DFT results

Calculations on Pca2₁ HfO₂ with Gd on 6.25% and Ta on 6.25% of the cation sites (stress-free, one quasi-random Hf28Gd2Ta2O64 cell, uniform polarization reversal with the polar and spacer layers swapping roles) with r²SCAN+rVV10 (remark: not checked against measurements; another path to the same state is lower) yield a switching barrier E_b of 79.3 meV per formula unit. With r²SCAN-D4/SMD//B3LYP-D4, we obtain for the aqueous cleavage of the Si-Si bond of SiH2-SiH2 in the ring SiH2(SiH2)3 (a cluster model of amorphous silicon) by HF (3 further explicit waters, etchant at 1 mol/L, an alternative to the lowest path found, associative path) (remark: this method missed its lab check) a Gibbs energy of activation at 25 °C taken as the largest increase from the reactants or any preceding minimum of 84.2 kJ mol⁻¹. Calculations on rutile TiO₂ with 2 Ti replaced by Ga and 1 by W in a supercell of 8 formula units (lowest arrangement found, stress-free, space group C2, the ideal rutile cell's axes a ≤ b) with GGA-PBEsol (remark: not checked against measurements) yield a cell length a of 4.605 angstrom, a b lattice parameter of 4.605 angstrom, a lattice constant c of 2.955 angstrom, a unit-cell volume per formula unit (V/Z) of 31.33 Å3 and a largest deviation of α, β or γ from 90° of 1.1 °. With PBEsol ΔSCF on r²SCAN geometries, we obtain for a Hf atom (bonded to 6 O at 2.04 to 2.43 Å; 3.2 Å into the amorphous HfO2 from the electrode's outer plane) in a stack of amorphous HfO2 between W(110) electrodes with 6.2 more O per nm² (remark: atoms' shifts narrowly missed their lab check; one small model of the interface; the stack has a lower, rebuilt form; a final state screened by an electron from the metal, up to 1 eV under the poorly screened one; the oxide's binding energies are probably too high) a Hf 4f binding-energy shift from gaseous HfF₄ (Fermi-level reference for the solid, vacuum-level reference for the gas) of -8.28 eV. With rev-vdW-DF2, we obtain for a single hafnium solute atom on a substitutional site 5.4 Å below the (100) surface of copper (remark: this method missed its lab check on pure metals) an energy to replace one copper atom with hafnium using the elemental solids as reservoirs of 0.13 eV. Calculations on the gas-phase dissociation Co(OMe)⁻ → Co⁻ + OCH3 with ωB97M-V//ωB97X-D3(BJ) (remark: not checked against measurements) yield a 0 K dissociation energy of 3.24 eV. Calculations on the reaction MoO2Cl2 → MoOCl2* + O* on clean Ru(101̄0) surface (0.92 nm² cell) with optB88-vdW//r²SCAN+rVV10 (remark: not checked against measurements; its electronic state is in doubt; r2SCAN+rVV10's magnetism here may be an artefact) yield a reaction energy from the separated reactants to the adsorbed products, with the surface annealed of -3.83 eV. With PBE0-D3(BJ) on r²SCAN+rVV10 geometries, we obtain for the reaction P=O + HF → P(F)-OH of one molecule with one P=O bond in Si₂₈B₆P₄O₇₅ model of BPSG with three B and two P for every 14 Si (at one 1.45 Å bond picked as typical, with the attacked P bonded to O at 1.45, O at 1.54, O at 1.57 and O at 1.60 Å, and the double bond's O to 1 P) (remark: the same calculation in r2SCAN+rVV10 missed its lab check on reaction energies; the glass is a bond-switching model) an overall reaction energy from the free gas molecule and guest-free glass to the product (negative if downhill) of -0.07 eV. Calculations on substitutional Ca on the Y site in cubic Y₂O₃ (on the 8a site with 6 O neighbours at a mean 2.28 Å) with r²SCAN yield a Bader charge of the Ca atom in charge state -1 of 1.57 e. With optB88-vdW//rev-vdW-DF2, we obtain for AlH(N(CH₃)₃)* → AlH* + N(CH₃)₃* on the Pt(111) surface (remark: the same calculation in rev-vdW-DF2 missed its lab check; a pose with a barely broken bond is lower) an activation barrier relative to the adsorbed reactant of 0.68 eV. With optB88-vdW//rev-vdW-DF2, we obtain for surface-bound CH₂N on (101̄1)-oriented hexagonal MoSi₂ with silicon termination (remark: the same calculation in rev-vdW-DF2 missed its lab check) a ΔE_form with CH₄, NH₃ and H₂ gases as the energy reference of 0.78 eV. With rev-vdW-DF2, we obtain for the reaction HCOO* → HCO* + O* on Rh(211) (remark: not checked against measurements) a reaction energy at infinite separation of the adsorbed species of 0.40 eV. With ωB97M-V//ωB97X-D3(BJ), we obtain for the gas-phase dissociative ionization e⁻ + RhCp(CO)(PMe3) → RhCp(CO) + PMe3⁺ + 2 e⁻ (remark: not checked against measurements; a ground state's spin is unsure) a 0 K thermochemical threshold energy of 10.26 eV. With DD-RSH-CAM, we obtain for substitutional H on the P site in zincblende AlP in F4̄3m a transition level ε(2+/0) measured from the VBM of 1.31 eV, a transition level ε(2+/0) measured down from the CBM of 1.18 eV, a transition level ε(0/1−) measured from the VBM of 2.32 eV and a transition level ε(0/1−) measured down from the CBM of 0.17 eV. With transition-state theory with Eckart tunneling on PBE0-D3(BJ)//ωB97X-D3(BJ), we obtain for the gas-phase ligand exchange Ru(EtCp)(dmpd) + Al(CH3)3 → Ru(EtCp)(CH3) + Al(dmpd)(CH3)2 (dmpd: 2,4-dimethylpentadienyl) (remark: not checked against measurements; in ωB97M-V at 300 °C it's limited by the products' separation, so only an upper bound) a log10(k_∞/cm³ molecule⁻¹ s⁻¹) at 100 °C of -44.5, a log10(k_∞/cm³ molecule⁻¹ s⁻¹) at 200 °C of -36.5, a log10(k_∞/cm³ molecule⁻¹ s⁻¹) at 300 °C of -31.3 and a log10(k_∞/cm³ molecule⁻¹ s⁻¹) at 400 °C of -27.6. With r²SCAN+rVV10, we obtain for the reaction SnH3* → SnH* + H2(g) (elimination from an adsorbed fragment; the group's H leaves with one of its own H atoms) at two bonded surface atoms (Ge-SnH3 and Ge-H) on Si(110) surface with its remaining dangling bonds terminated by H (1.25 nm² cell) (remark: the surface rearranged as it relaxed) a transition-state interatomic distance of the H–H bond made in the reaction of 1.21 angstrom, a transition-state interatomic distance of the Sn–H bond broken in the reaction, smaller of two values of 1.85 angstrom, a transition-state interatomic distance of the Sn–H bond broken in the reaction, larger of two values of 1.98 angstrom and a ν_i(TS), lower bound of 1059 1/cm. With B2GP-PLYP-D3(BJ)//ωB97X-D3(BJ), we obtain for the gas-phase dissociative ionization e⁻ + GeMe2(NH2) → GeMe(NH2) + CH3⁺ + 2 e⁻ (remark: not checked against measurements) a 0 K thermochemical threshold energy of 11.23 eV. With r²SCAN+rVV10, we obtain for the band of the scissor of SiH2 bonded to two Si (one mode per cell) at the reacting site before the step Cl* + H* → HCl(g) (with both atoms from the first of two neighbouring top atoms that aren't dimerised (SiH-Cl and SiH-H); each site atom also has an outer H) on otherwise H-covered Si(001)-2×1 (2.4 nm² cell) a harmonic wavenumber of 905 1/cm and a harmonic vibrational frequency upon H-to-D isotopic substitution of 653 1/cm. Calculations on a vacancy of N in BN in F-43m (charge +2, spin 1/2, about Td symmetry, nucleus: B with 4 N at 1.55 to 1.57 Å, 2.57 Å from the atom with the most spin, mean of 12 alike) with HSE (remark: in a test radical the isotropic part was over 25% off the all-electron value) yield a principal ¹¹B hyperfine coupling constant of smallest magnitude of 1.81 MHz, an intermediate-magnitude principal value of the ¹¹B hyperfine tensor of 1.85 MHz, a largest-magnitude principal value of the ¹¹B hyperfine tensor of 3.85 MHz and a core-polarization contribution to the ¹¹B isotropic hyperfine coupling constant of -0.15 MHz. With ωB97X-D3(BJ), we obtain for gaseous SnH(NH2) (name: amidohydridotin) a ZPVE of 0.842 eV, an ω_min (harmonic) of 409 1/cm and a highest vibrational frequency in the harmonic approximation of 3708 1/cm. With rev-vdW-DF2//r²SCAN+rVV10, we obtain for the reaction Ru(tmm)(CO)3 → C7H5O3Ru* + H* (by C-H scission; Ru(tmm)(CO)3 = tricarbonyl(trimethylenemethane)ruthenium) at a full inhibitor layer of (dimethylamino)trimethylsilane (bound by SiMe3(NMe2) → SiC5H14N* + ½ H2; 2.0 per nm²), less one molecule per cell, on clean Co(0001) surface (1.47 nm² cell) (remark: not checked against measurements; an unconfirmed saddle) an energy of the transition state with respect to the separated reactants of -2.24 eV, an activation barrier from the adsorbed state of 0.60 eV and an inhibitor-induced shift in transition-state energy (inhibited minus uninhibited surface, each at its best site) of -0.06 eV. Calculations on polar orthorhombic (Pca21) Hf₀.₅Zr₀.₅O₂ ((011) film at 0% biaxial strain, one quasi-random Hf16Zr16O64 cell, single domain, axis 1 the long one and 3 along the polarization as counted from fluorite) with GGA-PBEsol (remark: not checked against measurements) yield a stiffness matrix element C11 of 381 GPa, a stiffness matrix element C22 of 388 GPa, a stiffness matrix element C33 of 377 GPa, a stiffness matrix element C23 of 129 GPa, a stiffness matrix element C13 of 116 GPa and a stiffness matrix element C12 of 151 GPa. Calculations on dissociative electron capture by AsCl₂(SH) in the gas phase giving AsCl₂ + SH⁻ with r²SCAN-D4//ωB97X-D3(BJ) (remark: not checked against measurements) yield a 0 K thermochemical threshold energy of 0.24 eV. With r²SCAN + T-matrix and Boltzmann transport, we obtain for substitutional Sn on the Ga site in ZnInGaO₄ in R3m (ordered model, charge +1, no free-carrier scattering, 1e20 defects/cm³, averaged over directions) (remark: this method missed its lab check on dopants that give free carriers; the defect's scattering is probably a little low; the real, disordered material conducts heat much less well) a lattice thermal conductivity (T = 300 K, boundary mean free path Λ_b = 20 nm) of 5.39 W/m-K, a lattice thermal conductivity (T = 300 K, boundary mean free path Λ_b = 100 nm) of 9.57 W/m-K and a lattice thermal conductivity (T = 300 K, boundary mean free path Λ_b = 1000 nm) of 16.3 W/m-K.